{"compound": "sodium tetrafluoroaurate", "space_group": "No. 140", "method": "r²SCAN+D3(BJ)", "formation energy [eV per atom]": -1.92}
{"compound": "Mn2Sc3Mg", "space_group": "No. 123", "method": "r²SCAN", "remark": "doubtful: it relaxed to a cell whose proportions differ from the given one's by over 8%", "net magnetic moment [μB per atom]": 1.02}